DFT results

Compound	Symmetry	Method	Result
uranium tungsten boride (UWB4)	Pbam	r2SCAN meta-GGA	absolute local spin moment on U including SOC 1.30 Bohr magnetons
filled skutterudite BaFe4Sb12	-	r2SCAN meta-GGA	absolute local spin moment on Fe including SOC 1.49 Bohr magnetons
Zr10CoBi6	P-31m	r2SCAN meta-GGA	absolute local spin moment on Co including SOC 0.50 Bohr magnetons
intermetallic U2In3Sn3	Pmmm	r2SCAN meta-GGA	absolute local spin moment on U including SOC 2.33 Bohr magnetons